DFT (PBE) run on Mg6Pd [Cmcm] finished: B_0 = 47 GPa
HSE06 hybrid DFT run on HgCH4 [P21/m] finished: computed energy band gap = 3.0 eV
r2SCAN meta-GGA run on CuBr [P4/nmm] finished: net spin moment = 0.0 μB/atom
r2SCAN+rVV10 run on NaYCl4 [P2/c] finished: computed lowest direct bandgap = 5.22 eV